Computed values

Task: estimate the AM05 result for BaSnPbO$_3$ (Cc).
Answer: hole mass (harmonic mean over directions) 0.645 m_e and energy of mixing from BaSn2O3 and BaPb2O3 in the C2/c structure -8.324 meV/atom

Q: What does DFT (PBEsol) give for NaIr2 (Fd-3m)?
A: The formation energy is 0.4 eV per atom.

Task: estimate the DFT (PBEsol) result for Ti$_2$Si$_3$C$_5$ (I$\bar{4}$m2).
Answer: lowest optical phonon at the zone centre (negative if imaginary) 121.7 cm⁻¹

Q: What does EAM (force field) give for Co$_4$Ni$_6$CuAg (I4/mmm)?
A: The transverse speed of sound in a polycrystal is 2.495 km/s and the elastic Debye temperature is 366.7 K.

Q: What does r2SCAN meta-GGA give for ScRhAu$_2$ (P4/mmm) (ε = +3% along [110], all other strain components zero) (remark: without LO-TO splitting)?
A: The highest zone-center phonon frequency is 211 cm⁻¹.

Task: estimate the DFT (PBEsol) result for TiPdGe (P$\bar{6}$2m).
Answer: formation energy -0.8 eV per atom

Task: estimate the r2SCAN meta-GGA result for ZrZn$_2$Ga (P4/mmm).
Answer: lattice constant a 3.987 Å, lattice constant c 4.126 Å, density 7.386 g/cm³ and mean distance to the nearest neighbour 2.819 Å

Task: estimate the DFT (PBEsol) result for LaIrSiP (P4/nmm).
Answer: formation energy -1.2 eV per atom

Q: What does HSE06 hybrid DFT give for GaAlNAs (Cc) (using the GaAlNP cell parameters)?
A: The calculated band gap is 2.1 eV.

Q: What does DFT (PBEsol) give for Al$_3$GaN$_2$As$_2$ (Cmm2) (remark: without LO-TO splitting)?
A: The highest zone-center phonon frequency is 557 cm⁻¹.

Task: estimate the GFN1-xTB (tight binding) result for PbSi7 (Cmm2).
Answer: volume 25 Å³ per atom

Task: estimate the r2SCAN meta-GGA result for Mg2Zn2SeTe3 (Cm) (on the lattice of Mg2Zn2STe3).
Answer: static dielectric constant 9

Q: What does PBEsol+SOC give for Ti$_2$ZnAl$_3$ (R$\bar{3}$m)?
A: The density of states within about 0.2 eV of the Fermi level is 0.629 states/eV per atom.

Q: What does mBEEF give for Ta$_5$Fe (P4/mmm) ((100)-plane biaxial strain: -1.2%)?
A: The net magnetic moment is 0.1 μB per atom.

Q: What does HSE06+D3(BJ) give for HgGaBr$_4$ (P$\bar{1}$) (at 4.5 GPa)?
A: The lowest optical phonon at the zone centre (negative if imaginary) is 24.02 cm⁻¹.

Q: What does r2SCAN meta-GGA give for CdSc$_3$Ag$_2$ (P4/mmm)?
A: The density of states within about 0.2 eV of the Fermi level is 0.687 states/eV per atom.

Task: estimate the DFT (PBEsol) result for HfV$_2$MoO$_6$ (R3) (remark: doubtful; without LO-TO splitting).
Answer: highest zone-center phonon frequency 653 cm⁻¹

Q: What does PBEsol+D3 give for Al3As2Bi (Imm2) (remark: doubtful: it includes the strain energy of another functional's geometry)?
A: The formation energy is -0.2 eV per atom.

Task: estimate the r²SCAN+SOC result for ZrGeSb (P4/nmm) (ε = +2% along [001], all other strain components zero).
Answer: density of states within about 0.2 eV of the Fermi level 0.337 states/eV per atom, energy relative to the unstrained cell 5.416 meV/atom and uniaxial stress, positive in tension 3.996 GPa

Task: estimate the PET-OMAD-S (machine-learned potential) result for Ga$_2$Al$_2$As$_3$Sb (C2).
Answer: volume 24 Å³ per atom

Task: estimate the r²SCAN+D3(BJ)-ATM result for In$_4$GaP$_2$As$_3$ (R3m) (remark: doubtful: it includes the strain energy of another functional's geometry).
Answer: formation energy -0.4 eV per atom

Task: estimate the r2SCAN meta-GGA result for FeNiSi8 (Cmmm).
Answer: lowest optical phonon at the zone centre (negative if imaginary) 71.94 cm⁻¹

Task: estimate the r2SCAN meta-GGA result for Ti$_2$Pt$_2$Ni$_2$InAl (P$\bar{4}$m2) (at 9 GPa).
Answer: lowest optical phonon at the zone centre (negative if imaginary) 78.03 cm⁻¹

Q: What does DFT (PBEsol) give for In$_4$Ga$_2$P$_3$As$_3$ (P3m1) (at 2 GPa) (remark: without LO-TO splitting)?
A: The highest zone-center phonon frequency is 369 cm⁻¹.

Q: What does DFT (PBEsol) give for CuSc$_2$InN (P4/mmm) (remark: without LO-TO splitting)?
A: The highest zone-center phonon frequency is 467 cm⁻¹.

Task: estimate the DFT (PBEsol) result for SrCaIr$_2$Si$_2$ (P4mm).
Answer: lowest optical phonon at the zone centre (negative if imaginary) 113.2 cm⁻¹, resistivity from phonons at 300 K (in the basal plane) 41.07 μΩ cm, resistivity from phonons at 300 K (along c) 24.19 μΩ cm, electron-phonon coupling constant λ 0.448 and electrons' mean free path at 300 K 5.584 nm

Task: estimate the rVV10 result for InGa2TeSe2 (P3m1) (+2.4% biaxial strain in the (0001) plane) (remark: without LO-TO splitting).
Answer: highest zone-center phonon frequency 259 cm⁻¹

Q: What does r²SCAN-L give for NiCoO$_2$ (R$\bar{3}$m) ((0001)-plane biaxial strain: +1.2%)?
A: The density of states within about 0.2 eV of the Fermi level is 0.279 states/eV per atom, the mean Fermi velocity is 3.127 10⁵ m/s, the energy relative to the unstrained cell is 2.301 meV/atom and the mean in-plane stress, positive in tension is 3.803 GPa.

Q: What does AM05 give for NbRh2Sn (I4/mmm)?
A: The density of states within about 0.4 eV of the Fermi level is 0.682 states/eV per atom.

Task: estimate the r2SCAN meta-GGA result for Ba2Cu2STeSe (Cm) (+2% biaxial strain in the (001) plane).
Answer: volume 27 Å³ per atom

Task: estimate the DFT (PBEsol) result for ScAl5N6 (P-4m2).
Answer: mean electron effective mass 0.50 electron masses

Q: What does HSE06 hybrid DFT give for Ca2ZnCd3Ga2Al2 (C2)?
A: The calculated band gap is 0.0 eV.